Computed values

Task: estimate the r2SCAN, static, by perturbation theory result for Nb2O14S3 in Pna2_1.
Answer: largest static d for like polarisations 2.32 pm/V and powder-averaged static d 1.297 pm/V

Q: What does r2SCAN, static, by perturbation theory give for ordered Ge0.5Si0.5S2 in I-4?
A: The largest static d for like polarisations is 24.43 pm/V and the powder-averaged static d is 17.88 pm/V.

Q: What does r2SCAN, static, by perturbation theory give for GeIn2Na2S6 in Cc?
A: The largest static d for like polarisations is 8.44 pm/V and the powder-averaged static d is 4.58 pm/V.

Task: estimate the r2SCAN, static, by perturbation theory result for Au3Er3Sb4 in I-43d.
Answer: largest static d for like polarisations 189.75 pm/V and powder-averaged static d 138.88 pm/V